Simulation summary

Calculations on WC-type VN with derived from r2SCAN and from the RPA on formation and cohesion (on r2SCAN's orbitals) yield a disagreement between the RPA's formation energy and the functional's of 0.18 eV per atom.